Calculated properties

LiYbSb in Pnma / DFT-r2SCAN / C11: 79.1 GPa / C12: 25.6 GPa / C13: 11.0 GPa / C22: 92.4 GPa / C23: 34.9 GPa / C33: 60.1 GPa
Ba2OS in Cmc21 / r²SCAN+rVV10 / formation energy: -2.51 eV/atom
YZnGa in P-6m2 / DFT-r2SCAN / L* (CIELAB colour): 72 / color coordinate a*: 9 / yellowness (b*): 4 / C*ab: 9
Ca2HfTiN4 in P2/m / DFT-r2SCAN / energy above the hull (EAH): 37 meV/atom / crystal binding energy relative to isolated atoms: 5.99 eV/atom / crystallographic density Dx: 6.13 g/cm^3 / E_form (SOC): -1.692 eV/atom
CsMgRuCl6 in P312 / r²SCAN+rVV10 / net magnetic moment μ: 0.00 Bohr magnetons per atom
CoSbO2Br in P21/m / DFT-HSE06 / largest sphere-integrated Co moment magnitude: 2.61 μ_B
CaNi4As2 in P42/mnm / DFT-r2SCAN / bulk modulus K: 142 GPa
double perovskite Ca2LuTaO6 / DFT-r2SCAN / n-type DOS effective mass: 1.0 mₑ / NC (300 K): 2.7e+19 per cm³ / energy separation between the two lowest conduction bands: 0.07 eV / mh*: 2.2 mₑ / DOS effective mass m*_DOS (holes): 3.8 mₑ / effective density of states in the valence band at room temperature: 1.8e+20 per cm³
Ag6Zn in R-3m / DFT-r2SCAN / electronic density of states at the Fermi level N(EF): 0.27 per eV per atom
CaMnIn4Se8 in R3m / r²SCAN+rVV10 / slope of ln(magnetic moment) vs. ln(volume): 0.08 / hydrostatic bulk modulus: 57.2 GPa
C4H12O14P2Zn in P-1 / DFT-HSE06 / computed smallest valence-to-conduction band separation at the same k-point: 6.55 eV / computed Eg (with SOC): 6.24 eV
Ba2PdNbO6 in Fm-3m / DFT-r2SCAN / Re(ε) at 633 nm: 4.1 / optical dielectric constant (imaginary part, 633 nm): 0.68
Fe3Zn in Cmmm / DFT-r2SCAN / unscreened free-electron (Drude) plasma energy: 4.26 eV / lowest of the three principal unscreened plasma energies: 1.56 eV / lowest plasmon frequency: 15.69 eV / quasi-static Q_LSPR (−ε1/ε2) at 633 nm: 0.24 / percentage of solar radiation absorbed by an opaque slab: 37 % / luminous transmittance of a 10 nm thick film: 22 %
Sc2TiP3 in C2/m / DFT-r2SCAN / avg. Im ε_inter for λ from 800 to 2500 nm: 12
chromium orthophosphate in Pnma / r²SCAN+U / band gap pressure coefficient: 30.6 meV/GPa / computed dE_g/d ln V: -2.75 eV / computed aV (lowest direct gap): -2.43 eV / slope of ln(magnetic moment) vs. ln(volume): 0.03 / hydrostatic bulk modulus: 89.9 GPa
Cu2Al2Se3S in C2 / DFT-HSE06 / computed bandgap: 2.47 eV